DFT results

Compound & Method & Volume [Å³ per atom] \\
\hline
schreibersite (Fe₂NiP) & DFT-r2SCAN & 11.3 \\